DFT results

We ran HSE06 on r2SCAN+rVV10 geometries on aluminum and tantalum co-doped Hf0.5Zr0.5O2, antipolar orthorhombic phase (Pbca), at 6.25% and 6.25% of cation sites, respectively (clamped to the polar phase's (001) plane at -2% biaxial strain, in its own lowest orientation, one quasi-random Hf14Zr14Al2Ta2O64 cell) (remark: not checked against measurements) and found that its computed energy gap (counting any defect levels) is 5.20 eV.
When polar orthorhombic ZrO2 (space group Pca2_1) with 6.25% of the cations replaced by Sc and 3.12% of the anions replaced by H (stress-free, one quasi-random Zr30Sc2O62H2 cell, lowest unconstrained path found for polarization reversal in 32 formula units) is calculated with HSE06 on r2SCAN+rVV10 geometries, the computed energy gap (at the transition state) is 5.50 eV.
We ran HSE06 on r2SCAN+rVV10 geometries on Sr/Nb co-substituted Pca2₁ HfO2 (Sr on 6.25% of cation sites, Nb on 12.5% of cation sites) (stress-free, one quasi-random Hf26Nb4Sr2O64 cell, lowest unconstrained path found for polarization reversal in 32 formula units) and found that its computed energy gap (at the transition state) is 4.54 eV.
We ran HSE06 on r2SCAN+rVV10 geometries on Hf0.75Zr0.25O2 in the orthorhombic Pbcn structure with 3.12% Ge substitution on the cation sublattice (stress-free, one quasi-random Hf23Zr8GeO64 cell) (remark: not checked against measurements) and found that its computed energy gap (counting any defect levels) is 5.84 eV.
When Ho-doped monoclinic HfO2 (P21/c) with Ho on 6.25% of cation sites and charge-compensating vacancies on 1.56% of O sites (stress-free, one quasi-random Hf30Ho2O63 cell) is calculated with DFT (PBEsol) (remark: not checked against measurements; 4f levels left out), the computed energy gap (counting any defect levels) is 3.78 eV.
When tetragonal (P42/nmc) HfO2 with Ca on 3.12% of the cation sites and W on 3.12% of the cation sites (stress-free, one quasi-random Hf30CaWO64 cell) is calculated with r2SCAN+rVV10 (remark: not checked against measurements), the computed energy gap (counting any defect levels) is 3.09 eV.
When Sc/W co-substituted Pca2₁ ZrO2 (Sc on 12.5% of cation sites, W on 6.25% of cation sites) (stress-free, one quasi-random Zr26Sc4W2O64 cell, lowest unconstrained path found for polarization reversal in 32 formula units) is calculated with HSE06 on r2SCAN+rVV10 geometries, the computed energy gap (at the transition state) is 4.07 eV.
We ran DFT-LDA on zinc blende AlN co-doped with 25% Be and 25% Hf on the cation sites (stress-free, one quasi-random Al24Be12Hf12N48 cell) (remark: the same calculation in HSE06 missed its lab check) and found that its computed energy gap (counting any defect levels) is 1.85 eV.